We ran r²SCAN+rVV10 on As2Te (P-3m1) and found that its g(E_F) is 0.055 per eV per atom.

When BiCa4AsN (Cmcm) is calculated with r²SCAN+rVV10, the g(E_F) is 0.43 per eV per atom.